K2AlInO4 [P2/m] / SevenNet-0 (machine-learned potential) / compression modulus 101 GPa